Computed values

* chalcopyrite MgGeP2: HSE06+D3 calculated minimum vertical gap between the valence and conduction bands 2.00 eV, calculated energy gap including spin-orbit interaction 1.99 eV, density ρ 3.11 g/cm3, energy above the convex hull of competing phases 27 meV atom⁻¹ [experiment: MgGeP2 (sphalerite, F-43m): band gap 2.0 eV, density 2.92 g/cm³ (298 K, X-ray)]
* BaMnPF (space group P4/nmm): HSE calculated minimum vertical gap between the valence and conduction bands 1.92 eV
* Hg3HfSe2Cl6 (space group P21/c): HSE calculated minimum vertical gap between the valence and conduction bands 4.01 eV
* MgGa2S4 (space group I-4): HSE calculated minimum vertical gap between the valence and conduction bands 3.97 eV
* Co2Se2ICl (space group Pmm2): HSE calculated minimum vertical gap between the valence and conduction bands 0.49 eV
* wolframite-type ScTaO4: HSE calculated minimum vertical gap between the valence and conduction bands 5.83 eV, calculated energy gap including spin-orbit interaction 5.82 eV, density ρ 6.91 g/cm3, energy above the convex hull of competing phases -68 meV atom⁻¹
* Cr2F5 (space group C2/c): HSE calculated minimum vertical gap between the valence and conduction bands 2.58 eV
* InGaAl2O6 (space group C2/c): HSE calculated minimum vertical gap between the valence and conduction bands 3.56 eV, calculated energy gap including spin-orbit interaction 3.56 eV, density ρ 4.79 g/cm3, energy above the convex hull of competing phases 98 meV atom⁻¹
* Ga2Al4O8(O2) (space group Pnnm): HSE calculated minimum vertical gap between the valence and conduction bands 5.72 eV
* TlCuHfSe3 (space group Cmcm): HSE calculated minimum vertical gap between the valence and conduction bands 1.30 eV, calculated energy gap including spin-orbit interaction 1.21 eV, density ρ 7.83 g/cm3, energy above the convex hull of competing phases -11 meV atom⁻¹
* Ag2TeF6 (space group P42/mnm): r2SCAN0 calculated minimum vertical gap between the valence and conduction bands 5.40 eV, density ρ 4.92 g/cm3, energy above the convex hull of competing phases 114 meV atom⁻¹
* Si2Se (space group P21212): HSE calculated minimum vertical gap between the valence and conduction bands 0.62 eV
* Sr5Ta4O15 (space group P-3m1): r2SCANh calculated minimum vertical gap between the valence and conduction bands 4.43 eV, calculated energy gap including spin-orbit interaction 4.28 eV, density ρ 7.31 g/cm3, energy above the convex hull of competing phases 14 meV atom⁻¹ [experiment: band gap 4.75 eV (hexagonal, powder)]
* α-Y2Si2O7 (space group P-1): HSE calculated minimum vertical gap between the valence and conduction bands 6.68 eV, calculated energy gap including spin-orbit interaction 6.54 eV
* KSn3As3 (space group Pnma): HSE calculated minimum vertical gap between the valence and conduction bands 1.11 eV
* Bi3ScSe6 (space group R-3): HSE calculated minimum vertical gap between the valence and conduction bands 1.79 eV, calculated energy gap including spin-orbit interaction 1.25 eV